First-principles data

| formula | space group | functional | ΔE_f [eV/atom] | expt. |
|---|---|---|---|---|
| rock-salt NbC | Fm-3m | optB88-vdW | -0.7 | formation enthalpy -140.6 kJ/mol (face-centred cubic) |